First-principles data

When the reaction Ge-O + HF → Ge-F + H-O of one molecule with one Ge-O bond in GeO2 with an amorphous structure (at one 1.73 Å bond picked for a low transition state, with the attacked Ge bonded to 4 O, and the leaving O to 2 Ge at an angle of 130° to the bond, at the transition state) is calculated with r2SCAN+rVV10 (remark: a learned potential made the glass; other bonds change too; the attacked bond doesn't fully break), the Bader atomic charge Q of the attacked germanium centre is 2.50 e, the partial charge (Bader) on the leaving O is -1.31 e, the partial charge (Bader) on the molecule's F is -0.76 e and the Bader charge on the transferred H atom is 0.70 e.

We ran r2SCAN+rVV10 on the reaction Ge-S + HF → Ge-F + H-S of one molecule with one Ge-S bond in GeS2 with an amorphous structure (at one 2.26 Å bond picked as typical, with the attacked Ge bonded to 4 S, and the leaving S to 2 Ge at an angle of 82° to the bond, before the molecule comes) (remark: a learned potential made the glass) and found that its Bader atomic charge Q of the attacked germanium centre is 1.39 e and its partial charge (Bader) on the leaving S is -0.71 e.